Simulation summary

- clean TiN (100) facet, inhibitor layer of 2,2,6,6-tetramethyl-3,5-heptanedione (enol) (bound by Hthd → C11H19O2* + ½ H2), supercell area of 1.78 nm²: rev-vdW-DF2//r²SCAN+rVV10 (remark: r2SCAN+rVV10 missed its lab check on layers' densities and losses) saturation coverage, until sites run out or further molecules gain over 1.5 eV less than the first 1.7 molecules per nm²